First-principles data

According to hybrid DFT (HSE06), a substitutional Ga impurity at the Si site neighboring a substitutional Ga impurity at the Si site in zinc-blende Si0.5Ge0.5 (an ordered alloy, charge -1, spin 1/2, about C2v symmetry, nucleus: Si with 4 Ge at 2.39 to 2.41 Å, 6.1 Å from the atom with the most spin, mean of 4 alike) (remark: the cell is far too small for this state; the isotropic part lacks core polarization) has a ²⁹Si HFC A_xx (principal value of smallest magnitude) of 0.43 MHz, a median-magnitude eigenvalue of A(²⁹Si) of 0.51 MHz and a largest-magnitude principal value of the ²⁹Si hyperfine tensor of -4.31 MHz.